Ti$_{2}$Pd$_{3}$In (space group P$\bar{3}$m1, #164), palladium-site gold (AuPd) (next to 1 In, 6 Pd and 7 Ti), substituted fraction x = 1/18 by HSE06 → density of states within about 0.4 eV of the Fermi level 0.599 states/eV per atom
Y4Ni2SnGe4 (space group P-1), Ga substituting for Ge (8-fold site), 1 in 12 by r²SCAN → lattice constant a 4.254 Å, lattice constant b 7.017 Å, lattice constant c 8.021 Å, mean distance from the doped site to its 2 nearest neighbours 2.424 Å, change in volume per atom -0.072 %
MgCd$_{3}$Zn$_{2}$Te$_{4}$S$_{2}$ (space group Cm, #8) by PET-OMat-S (machine-learned potential) → bulk modulus 42 GPa
titanium trialuminide (space group R$\bar{3}$m, #166), neutral aluminum monovacancy (VAl) (next to 9 Al and 3 Ti), supercell of 36 atoms, under titanium-rich conditions by HSE06 (remark: doubtful: it includes the strain energy of another functional's geometry) → formation energy 1.88 eV